| Formula | Space group | Case | Functional | Remark | Surface formation energy [J/m2] |
|---|---|---|---|---|---|
| LaGeSb | Cmcm | (010) surface | r²SCAN | - | 0.82 |
| Ag(AsF6)F | Pnma | (011) surface | r2SCAN+rVV10 | - | 0.17 |
| Sc5Ga2Sb | I4/mcm | (114) surface | r2SCAN+rVV10 | - | 1.42 |
| Nb4GaGeC2(0001) slab | P-6m2 | - | r²SCAN | - | 1.99 |
| Y7IrV8O32(112) slab | I-4 | - | r²SCAN | perhaps lowered by a distortion | 0.83 |
| Zr2Se | Pnnm | (010) surface | r²SCAN | - | 1.39 |
| V4AlC3 MAX phase(10-12) slab | P63/mmc | - | r²SCAN | - | 2.37 |
| GaSn2Sb(112) slab | I-42d | - | r2SCAN+rVV10 | - | 0.63 |